Calculated properties

| Compound | Space group | Case | Theory | Remark | Diffusion activation energy at constant vacancy concentration [eV] |
|---|---|---|---|---|---|
| Ni3Si | Pm-3m | Ru migration by the vacancy mechanism, on Ni's site, paired with a vacancy of Ni | RPBE on r2SCAN geometries | the same calculation in r2SCAN missed its lab check; an upper bound | 0.93 |
| Ti2AlC | P63/mmc | Ga migration by the vacancy mechanism, on Al's site, paired with a vacancy of Al | optB86b-vdW on r2SCAN geometries | the same calculation in r2SCAN missed its lab check | 0.75 |